CsRbHgCl4 (P21/m) / r2SCAN+rVV10 shifted to the HSE06 gap / lowest photon energy with direct absorption coefficient α_dir ≥ 1 μm⁻¹ 4.13 eV / calculated absorption onset energy minus bandgap 0.03 eV / lowest photon energy with direct absorption coefficient α_dir ≥ 10 μm⁻¹ 4.63 eV / α_direct at λ = 589 nm 0.00 per μm / limiting efficiency of a 0.5-micrometre-thick solar cell based on the direct absorption spectrum 0.0 %
MoRu2 (C2/m) / r2SCAN / wavelength of the reflectance dip 550 nm / dip reflectivity R_dip 64 %
Ti5Ir4Cu (P4/mmm) / r2SCAN / Im ε_inter at ħω = 3 eV 20 / Im ε_inter at ħω = 5 eV 15
monoclinic Ag2HgGeTe2Se2 (C2) / r2SCAN+rVV10 shifted to the HSE06 gap / n∞ 3.38 / high-frequency dielectric constant ε∞ 11.4 / index of refraction at 589 nm 3.28 / optical anisotropy Δn in the long-wavelength limit 0.154 / birefringence (λ = 589 nm) 0.359 / lowest photon energy with direct absorption coefficient α_dir ≥ 1 μm⁻¹ 0.63 eV
orthorhombic Ba3Ag9In2 (Immm) / r2SCAN / ρλ figure of merit along the worst transport axis 24.2 ×10⁻¹⁶ Ω m²
orthorhombic TlLa2CuSe4 (Cmcm) / r2SCAN+rVV10 / ΔEf -1.6 eV/atom
ErZnAsO (P4/nmm) / r2SCAN / energy separation ΔE to the next valence band 0.00 eV
triclinic AuTeCl7 (P-1) / r2SCAN / r²SCAN bandgap excluding SOC 1.66 eV
Ag2InGa3 (R-3m) / r2SCAN / mean atoms-in-molecules (AIM) charge on Ag -0.13 e / mean atoms-in-molecules (AIM) charge on In 0.24 e / mean atoms-in-molecules (AIM) charge on Ga 0.00 e
MgCu8Sn3 (P3m1) / r2SCAN / calculated fundamental gap including spin–orbit effects 0.00 eV
monoclinic La4SiTe2S (P2/m) / r2SCAN+rVV10 / real part of the dielectric constant at a wavelength of 633 nm 4.2 / imaginary permittivity ε″ at 633 nm 5.7
MgFeCoP2 (I-4m2), 57Fe Mössbauer spectrum / r2SCAN / isomeric shift of Fe referred to alpha iron 0.20 mm/s / Mössbauer quadrupole splitting of iron -0.53 mm/s / iron electric field gradient (Vzz) -3.16 ×10²¹ V/m² / electric field gradient asymmetry η at the iron nucleus 0.00